Computed values

DFT (r2SCAN) predicts that the F interstitial (F_i) in Ti2AlN in P6_3/mmc, No. 194 (lowest-energy site, F coordinated by 3 Al and 2 Ti) has a closest F-Al contact of 2.05 Å, a closest F-Ti contact of 2.23 Å and a distance between the F atom and the closest Al site of the perfect lattice of 1.72 Å.